Within PBEsol + Boltzmann transport, Si-terminated C49 TiSi2(010) with a flat, clean surface (slab cut with (Ti) as the second layer, 1.99 Å beneath the top one, primitive surface mesh) (remark: the same calculation in r2SCAN missed its lab check on pure metals) is found to have a diffuseness 1 - p of electron scattering (share of drift momentum lost, 0 if specular) of 0.080, an added resistivity times thickness per surface of a thick film (averaged over current directions) of 1.91 μΩ cm nm, an added resistivity times thickness per surface of a thick film (current along [100]) of 3.17 μΩ cm nm, an added resistivity times thickness per surface of a thick film (current along [001]) of 0.65 μΩ cm nm, a diffuseness 1 - p of electron scattering (share of drift momentum lost, 0 if specular) (before relaxation) of 0.065 and an added resistivity times thickness per surface of a thick film (if it were fully diffuse) of 23.99 μΩ cm nm.
Within ωB97X-D3(BJ), gaseous InHFCl (name: chlorofluorohydridoindium) is found to have a harmonic wavenumber (mode 1 of 6 in ascending order) of 133 cm-1, a harmonic wavenumber (mode 2 of 6 in ascending order) of 381 cm-1, a harmonic wavenumber (mode 3 of 6 in ascending order) of 403 cm-1, a harmonic wavenumber (mode 4 of 6 in ascending order) of 456 cm-1, a harmonic wavenumber (mode 5 of 6 in ascending order) of 609 cm-1 and a harmonic wavenumber (mode 6 of 6 in ascending order) of 1965 cm-1.
Within PBEsol on r2SCAN+rVV10 geometries, perovskite SrTiO3 with 1 Sr replaced by Mg in a supercell of 8 formula units (stress-free, space group Amm2, pseudocubic axes a ≤ b ≤ c) (remark: not checked against measurements) is found to have a mean Born effective charge of Sr along a of 2.45 e, a mean Born effective charge of Sr along b of 2.58 e, a mean Born effective charge of Sr along c of 2.58 e, a mean Born effective charge of Mg along a of 2.33 e, a mean Born effective charge of Mg along b of 2.21 e and a mean Born effective charge of Mg along c of 2.21 e.
A Zn atom (neighbours O at 1.90, 1.92, 2.02 and 2.41 Å; nearest metal In at 3.01 Å; 2.5 Å from the defect) at an O vacancy (charge +2; the missing O was bonded to 2 In and 1 Zn; nearest metals In at 2.2 Å, Zn at 2.5 Å, Ga at 2.9 Å, In at 3.4 Å and Zn at 3.5 Å) in a-InGaZnO4 (cooling rate 3 K/ps) was studied in LAK on r2SCAN geometries (remark: such values missed their lab check; a learned potential made the glass), where its quadrupole coupling C_Q of ⁶⁷Zn equals 40.7 MHz and its field-gradient asymmetry η equals 0.78.